Compound, Symmetry, Case, Method, Result
AgGaTeSe, I212121, electrons, HSE06 + spin-orbit coupling, S at carrier concentration 1e+18 cm⁻³ and T = 900 K -367 uV/K; S at carrier concentration 1e+19 cm⁻³ and T = 900 K -184 uV/K; S at carrier concentration 1e+20 cm⁻³ and T = 900 K -73 uV/K
monoclinic La2ScRhO6, #14, -, r2SCAN meta-GGA, average self-force constant of La 171 N/m; average self-force constant of Sc 277 N/m; average self-force constant of Rh 476 N/m; average self-force constant of O 173 N/m